gaseous SnMe2F, name: fluorodimethyltin by ωB97M-V//ωB97X-D3(BJ) -> contribution of tin 5p atomic orbitals to the molecular orbital holding the excess electron in the relaxed anion 44 %, contribution of tin 5s atomic orbitals to the molecular orbital holding the excess electron in the relaxed anion 24 %, contribution of carbon 2p atomic orbitals to the molecular orbital holding the excess electron in the relaxed anion 17 %, contribution of hydrogen 1s atomic orbitals to the molecular orbital holding the excess electron in the relaxed anion 5 %, contribution of fluorine 2p atomic orbitals to the molecular orbital holding the excess electron in the relaxed anion 4 %, RMS radius of the excess-electron orbital in the relaxed anion 2.0 Å
gaseous SnMe3(dmae), name: (2-dimethylaminoethoxo)trimethyltin by ωB97M-V//ωB97X-D3(BJ) (remark: the ion is at best metastable) -> contribution of tin 5p atomic orbitals to the molecular orbital holding the excess electron in the relaxed anion 40 %, contribution of tin 5s atomic orbitals to the molecular orbital holding the excess electron in the relaxed anion 19 %, contribution of carbon 2p atomic orbitals to the molecular orbital holding the excess electron in the relaxed anion 14 %, contribution of oxygen 2p atomic orbitals to the molecular orbital holding the excess electron in the relaxed anion 11 %, contribution of hydrogen 1s atomic orbitals to the molecular orbital holding the excess electron in the relaxed anion 5 %, contribution of carbon 2s atomic orbitals to the molecular orbital holding the excess electron in the relaxed anion 4 %